DFT results

| Formula | Symmetry | System | Functional | Result |
|---|---|---|---|---|
| N$_{2}$OSi$_{2}$ | - | Si PKA, sinoite-type lattice with c < b < a, bonded to 3 N, 1 O, 200-atom cell at 0 K, recoil direction about 3° from [010] and 31° from a bond to a neighbour, its line 0.9 Å off the N atom 1.5 Å ahead, one trajectory, recoil energy 51.4 eV | r2SCAN molecular dynamics | primary knock-on atom (PKA) kinetic energy E$_{k}$ at a simulation time of 415.72 fs 0.27 eV; primary knock-on atom (PKA) kinetic energy E$_{k}$ at a simulation time of 622.09 fs 0.00 eV |
| GaP | F$\bar{4}$3m | P PKA, E$_{recoil}$ = 20.6 eV, single run, T = 0 K, N = 144 atoms, CN = 4 (Ga), PKA direction [-0.08 -1 -0.75], 33° off the PKA→Ga bond vector, impact parameter b = 0.6 Å to P 3.8 Å ahead | r2SCAN molecular dynamics | primary knock-on atom (PKA) kinetic energy E$_{k}$ at a simulation time of 4 fs 19.12 eV; primary knock-on atom (PKA) kinetic energy E$_{k}$ at a simulation time of 5.03 fs 18.20 eV; primary knock-on atom (PKA) kinetic energy E$_{k}$ at a simulation time of 8.32 fs 14.06 eV; primary knock-on atom (PKA) kinetic energy E$_{k}$ at a simulation time of 12.14 fs 10.49 eV; primary knock-on atom (PKA) kinetic energy E$_{k}$ at a simulation time of 17.69 fs 11.10 eV; primary knock-on atom (PKA) kinetic energy E$_{k}$ at a simulation time of 26.01 fs 9.05 eV |